harmonic transition-state theory on RPBE//rev-vdW-DF2 run on reaction Zr(CH3)* + H* → Zr* + CH4* on Al-terminated D023-ZrAl3(110) (remark: the saddle is only one stage's, and another may be higher; a lower minimum lies just before the saddle; DFT didn't follow the whole path) finished: log10(k_f/s⁻¹) at 200 °C, per site at unit coverages = 5.7, log10(k_f/s⁻¹) at 300 °C, per site at unit coverages = 6.8, log10(k_f/s⁻¹) at 400 °C, per site at unit coverages = 7.6
RPBE on r2SCAN geometries run on Al1 Mo3 [Pm3̄n], Zn impurity, rich limits from the elemental reference phases or the onset of spontaneous vacancy formation, neglecting secondary compound phases (remark: the same calculation in r2SCAN missed its lab check; this route is in doubt) finished: equilibrium E_a for Mo-vacancy-assisted diffusion from the ground-state site, Mo-rich = 6.94 eV, activation energy for Mo-vacancy-mediated diffusion at equilibrium under Al-rich conditions, referenced to the most stable site = 5.40 eV
RPBE run on O diffusion in bulk hcp Ti (remark: the same calculation in r2SCAN missed its lab check) finished: Q (formation + migration) = 1.93 eV
HSE06 at r2SCAN's lattice run on o-HfO₂ [Pca2₁], aluminum–nitrogen defect pair (AlHf–NO), defect charge +3, O site with CN = 3, C1 point symmetry finished: average distance between the defect N atom and 2 neighboring O atoms = 1.331 angstrom, average distance between the defect Al atom and 3 neighboring O atoms = 1.824 angstrom
r2SCAN run on GaAs [F-43m], Ni on Ga's site at the As core of the 30° Shockley partial, Burgers vector 1/6⟨112⟩, line along ⟨110⟩, glide plane (111), core structure: glide set, with its core atoms paired along the line, one defect per 16.0 Å of line (remark: this method missed its lab check in Si) finished: defect–dislocation binding energy for q = 0, positive for attraction = 0.50 eV
ωB97M-V/SMD//B3LYP-D4 run on oxidation of the Ge–Si bond in Ge(SiH₃)₂(OH)-SiH₃ (a cluster model of SiGe) by aqueous H₂O₂ in the presence of NH₃, alternative pathway (not the lowest found), stepwise oxidation, +3 explicit H2O, 1 M etchant preassociated (remark: this method missed its lab check; the vibrations don't confirm a saddle; ωB97M-V's barriers for Ge and SiGe are far above those from measured etch rates) finished: activation free energy at 25 °C (largest rise from the reactants or any earlier minimum) = 60.2 kJ/mol
collision-limit rate theory on PW6B95-D3(BJ)//ωB97X-D3(BJ) run on gas-phase reaction Al(CH₃)₂Cl + CH₃SH → Al(CH₃S)(CH₃)₂ + HCl (remark: the same calculation in ωB97M-V missed its lab check on rates; no saddle was found, and the real rate may be far lower) finished: log10 of an upper bound on the high-pressure-limit rate coefficient in cm³ molecule⁻¹ s⁻¹ at 100 °C = -18.9, log10 of an upper bound on the high-pressure-limit rate coefficient in cm³ molecule⁻¹ s⁻¹ at 200 °C = -17.1, log10 of an upper bound on the high-pressure-limit rate coefficient in cm³ molecule⁻¹ s⁻¹ at 300 °C = -15.9, log10 of an upper bound on the high-pressure-limit rate coefficient in cm³ molecule⁻¹ s⁻¹ at 400 °C = -15.0
ωB97X-D3(BJ) run on reactant complex of the gas-phase oxidative addition Rh(EtCp) + SiHCl3 → RhH(SiCl3)(EtCp), triplet electronic state finished: scissile Si–H bond distance = 1.47 angstrom, Mayer bond order of the Si–H bond broken in the reaction = 0.93, d(Rh–Si) for the bond formed by the reaction = 2.42 angstrom, Rh–Si Mayer BO (bond made in the reaction) = 0.55, d(Rh–H) for the bond formed by the reaction = 3.05 angstrom, Rh–H Mayer BO (bond made in the reaction) = 0.00
LDA run on rock-salt MgO co-substituted with 2 Li at Mg sites and 2 F at O sites in 16 formula units, lowest arrangement found, stress-free, space group Fmmm, pseudocubic axes a ≤ b ≤ c, single domain at 0 K and fixed strain (remark: not checked against measurements; r2SCAN+rVV10 misses the rise in permittivity seen in real (Be,Mg)O films) finished: a-axis large-signal dielectric constant κ for a ±1 MV/cm field swing = 9.55, a-axis polarisation induced by a field of 1 MV/cm = 0.76 μC/cm², energy storage density at 1 MV/cm along the a axis = 0.38 J/cm³
rev-vdW-DF2 run on adsorbate-free Rh(111), band of the Rh-Si stretch of Si bonded to three C and Rh (mixed with the skeletal bend at Si bonded to three C and Rh; one mode per cell) at the reacting site after the step SiMe3(NMe2) → SiMe3* + NMe2*, lateral cell size 1.0 nm² (remark: such values missed their lab check in r2SCAN+rVV10; the product may have lower forms) finished: harmonic frequency ω = 299 cm-1
r2SCAN run on Ni1 Si2 [Fm3̄m], scandium diffusion by exchange with a vacancy, starting from Sc_Ni + V_Ni, lowest-energy pair with Sc moved to the Si site (remark: this method missed its lab check; an upper bound) finished: E_a for diffusion at constant c_v = 1.79 eV
transition-state theory on r2SCAN+rVV10 with PBEsol's prefactor run on isolated Mo adatom on Pt(111) under 1.5% biaxial tensile strain (remark: not checked against measurements; the slab's magnetism may be an artefact; the prefactor is assumed, and may be tenfold off) finished: rate per path of the adatom exchange mechanism with a surface-layer atom at 25 °C = 0.0063 s⁻¹, rate per path of the adatom exchange mechanism with a surface-layer atom at 100 °C = 6.3 s⁻¹, rate per path of the adatom exchange mechanism with a surface-layer atom at 250 °C = 16000 s⁻¹, rate per path of the adatom exchange mechanism with a surface-layer atom at 400 °C = 1.3e+06 s⁻¹
r2SCAN+rVV10 run on rocksalt (RS) AlN supercell with 6.25 substitutional Mg atoms per 100 cation sites and 2.08 compensating vacancies per 100 N sites, cell and ions relaxed to zero stress, single Al₄₅Mg₃N₄₇ SQS cell (remark: not checked against measurements) finished: a-axis lattice constant = 4.057 angstrom
HSE06 run on H interstitial near the amorphous Al₂O₃/amorphous Si₃N₄ interface, d = 2.3 Å from interface 2 into a-Si₃N₄, bonding: 1 N (q = +1), 1 Al + 1 Si (q = -1) (remark: one site in one model; a metastable level; the H stays a proton, with its electrons on the stack's own atoms; its depth differs with its charge; this method missed its lab check) finished: (0/-1) charge transition level above the a-Si₃N₄ VBM = 0.20 eV, (0/-1) charge transition level below the CBM of amorphous Si₃N₄ = 4.24 eV, (0/-1) charge transition level above the a-Al₂O₃ VBM = 2.33 eV, (0/-1) charge transition level below the CBM of amorphous Al₂O₃ = 3.10 eV
DD-r2SCAN run on tetragonal SrTiO₃, cobalt-for-titanium substitution (CoTi), total spin moment of 4 μB in the -1 charge state and 3 μB in the -2 charge state (remark: depends on the cell's size; may include a distortion of the host itself; such values missed their lab check) finished: relaxation energy in charge state -1, from the equilibrium geometry of charge state -2 = 0.92 eV, dimensionless Huang–Rhys coupling constant S for the defect relaxing in charge state -1 from its charge -2 geometry = 18, ħΩ (charge -1, -1/-2 configuration coordinate) = 40 meV, relaxation energy in charge state -2, from the equilibrium geometry of charge state -1 = 1.00 eV, dimensionless Huang–Rhys coupling constant S for the defect relaxing in charge state -2 from its charge -1 geometry = 19, ħΩ (charge -2, -1/-2 configuration coordinate) = 44 meV
optB86b-vdW on r2SCAN geometries run on Si2 Ti1 [Fddd], vanadium-for-titanium substitution (remark: not checked against measurements) finished: heat of solution of vanadium (references: bulk V and bulk Ti) = 0.35 eV
TASK run on near-interfacial In vacancy in the Al₂O₃/In₀.₅Ga₀.₅As(001) heterostructure (As-terminated substrate), In₀.₅Ga₀.₅As side of interface 2, 8.4 Å in, lower (001) face of In₀.₅Ga₀.₅As with As termination against Al₂O₃, 4 As first neighbours (remark: one site in one model; the defect moves or rebonds away from this site; a broken-symmetry spin state; the same calculation in HSE06 missed its lab check) finished: effective correlation energy U_eff at charge state -1 = 0.52 eV
PBEsol on HSE06 geometries run on c-BN, silicon–vacancy defect pair (SiB–VN), charge 0, spin 1, about C3v symmetry, nucleus: N with 3 B at 1.55 to 1.57 Å and 1 Si at 1.85 Å, 1.85 Å from the atom with the most spin, mean of 3 alike finished: ¹⁴N Fermi contact hyperfine constant = 6.51 MHz, ¹⁴N anisotropic hyperfine constant b (A∥ = a + 2b) = 1.05 MHz, ¹⁴N quadrupole coupling constant e²qQ/h = -0.98 MHz, spin density integrated over the atom's Voronoi cell = 0.039 electrons
r2SCAN ΔSCF on r2SCAN+rVV10 geometries run on NH₂- and NH-covered beta-phase Si₃N₄(0001) (6.0 and 6.0 per nm², respectively), surface N atom (bonded to Si, and to Ta of the adsorbate; accepting an H bond from N; level with the adsorbate-free surface's top heavy atom) beside the adsorbed product of the step N-H* + TaCl5 → N-TaCl4* + HCl, surface coverage 0.67 nm⁻² (remark: its lab check passed, but had no case like this; the product may have lower forms) finished: binding energy E_b of the nitrogen 1s level with respect to the vacuum level of the surface without adsorbates (calibrated to one measured line) = 400.41 eV, ΔBE(N 1s) vs. the substrate peak = -0.01 eV, initial-state part of BE(N 1s) − BE(substrate N 1s) = 0.38 eV, N 1s XPS shift due to final-state effects, measured from the substrate's own peak = -0.39 eV
LAK on r2SCAN geometries run on amorphous InZnO_x (In/Zn = 1/1), Zn atom (bonded to 4 O at 1.92 to 2.03 Å) (the 3rd highest in coupling of 3 such), defect-free, melt-quenched sample 7 (remark: such values missed their lab check; a learned potential made the glass) finished: nuclear quadrupole coupling constant C_Q of ⁶⁷Zn = -21.4 MHz
rev-vdW-DF2 run on gaseous Nb(hmds)(CH2tBu)2(C3H9NSi) (CH2tBu has SMILES CC(C)(C)[CH2-], C3H9NSi has SMILES C[Si](C)(C)[N-2]), from the crystal with space group P-1, 4 formula units per primitive cell, hypothetical packing copied from the Ta analogue finished: total dipole moment μ_tot = 1.40 D, average Nb–N bond length = 1.892 angstrom, average Nb–C bond length = 2.185 angstrom
PW6B95-D3(BJ)//ωB97X-D3(BJ) run on product complex of the gas-phase abstraction Ru(acac)3 + OH → Ru(CH3C(O)CHC(CH2)O)(acac)2 + H2O, triplet; acac: acetylacetonate (remark: not checked against measurements) finished: enthalpy change from the free reactants at 298 K = -137.6 kJ/mol
RPBE on r2SCAN geometries run on germanium in place of an tantalum atom in amorphous Ta₇₅Si₂₅, averaged over sites (remark: not checked against measurements; a learned potential made the glass; only 2 sites gave a value; sites were chosen for an easy hop of the host's atom) finished: solute–vacancy binding energy for an adjacent Ta vacancy (positive = attraction) = -0.08 eV, ΔE‡ for the hop into a neighboring Ta vacancy = 0.51 eV, E_a(vacancy hop) − E_a(Ta self-hop), from barrier difference minus vacancy binding = 0.16 eV
r2SCAN run on TaC [Fm-3m], in shear on (001) along [110], other stresses relaxed (remark: not checked against measurements; in r2SCAN an instability sets in before the peak) finished: critical engineering shear strain at the stress peak = 25.7 %